We ran SevenNet-0 (machine-learned potential) on CePbIn2O6 [R32] and found that its E_f is -1.91 eV/atom.